Neutral Si on the Co site (Si_Co) in cobalt nickel silicide CoNiSi4 [Pmmn, No. 59] (24-atom cell, μ_i = μ_i(pure element)) was studied in LDA (remark: doubtful: it includes the strain energy of another functional's geometry), where its E_f equals 3.66 eV. Within PBE, a neutral Zn vacancy (site 1 of 3) in 9R-ZnS [R3m] (24-atom cell, S-rich) is found to have an E_f of 2.42 eV. Within MACE-MPA-0 (machine-learned potential), the neutral In vacancy (V_In) in cadmium indium gallium oxide CdInGaO4 [Imma, No. 74] (28-atom cell, μ_i = μ_i(pure element)) is found to have an E_f of 8.16 eV. Within PET-OMat-S (machine-learned potential), a neutral V vacancy in Nb2VCN2 [I4/mmm] (30-atom cell, from the pure elements) is found to have an E_f of 1.65 eV. Within revPBE, a neutral P vacancy (next to 4 Al) in GaAl4P5 [I-4] (30-atom cell, from the pure elements) (remark: doubtful: it includes the strain energy of another functional's geometry) is found to have an E_f of 4.14 eV. The neutral Zn vacancy (V_Zn) in mercury zinc telluride Hg2ZnTe3 [C2, No. 5] (24-atom cell, μ_i = μ_i(pure element)) was studied in PET-OMAD-S (machine-learned potential), where its E_f equals 1.49 eV. A neutral Cu interstitial (Cu_i) in chalcopyrite copper aluminum disulfide (32-atom cell, μ_i = μ_i(pure element)) was studied in SevenNet-0 (machine-learned potential), where its E_f equals 1.77 eV. Within MACE-MPA-0 (machine-learned potential), the neutral Ti vacancy (V_Ti) in hafnium titanate (HfTiO4) [P21, No. 4] (24-atom cell, μ_i = μ_i(pure element)) is found to have an E_f of 13.61 eV. The neutral W vacancy (V_W) (site 2 of 2) in niobium tungsten molybdenum carbide NbW2Mo2C5 [P3m1, No. 156] (40-atom cell, μ_i = μ_i(pure element)) was studied in PET-MAD-S 1.6 (machine-learned potential), where its E_f equals 5.95 eV. A neutral Si interstitial (Si_i) in alpha-strontium disilicide (24-atom simulation cell, Si-rich chemical potentials) was studied in PBEsol (remark: doubtful), where its E_f equals 2.52 eV. The neutral S vacancy (V_S) in demicheleite-(Br) (bismuth sulfobromide) [Pnma, No. 62] (24-atom cell, μ_i = μ_i(pure element)) was studied in r2SCAN+D3(BJ), where its E_f equals 1.80 eV. The neutral O vacancy (V_O) in wurtzite magnesium oxide [P63mc, No. 186] (36-atom simulation cell, Mg-rich chemical potentials) was studied in revTPSS (remark: doubtful: it includes the strain energy of another functional's geometry), where its E_f equals 0.82 eV. A neutral Si-on-Co antisite (site 2 of 2) in Co3NiSi8 [I4/mmm] (24-atom cell, from the pure elements) was studied in PBE, where its E_f equals 3.03 eV. Within PET-MAD-S 1.6+D3(BJ) (machine-learned potential), a neutral B vacancy (7-fold site) in α-B [R-3m] (48-atom cell, from the pure elements) is found to have an E_f of 2.96 eV. Neutral As on the B site (As_B) in Al3BAs4 [R3m, No. 160] (32-atom cell, μ_i = μ_i(pure element)) was studied in RPBE (remark: doubtful: it includes the strain energy of another functional's geometry), where its E_f equals 0.21 eV. Within PET-OMat-S (machine-learned potential), the neutral N vacancy (V_N) (next to 1 In, 4 Sc and 1 Y) in yttrium scandium indium nitride YSc6InN8 [Cmmm, No. 65] (32-atom cell, μ_i = μ_i(pure element)) is found to have an E_f of 2.67 eV.